First-principles data

Calculations on Hf_Ta in Li₂TaBiO₆ (space group No. 146) (substitution level 1/7) with GGA-PBEsol (remark: doubtful: the moment doesn't fit the electron count, so bands are partly filled on this k-mesh) yield a total magnetic moment per cell of 0.878 Bohr magnetons and a maximum spin magnetic moment on a single atom of 0.043 Bohr magnetons.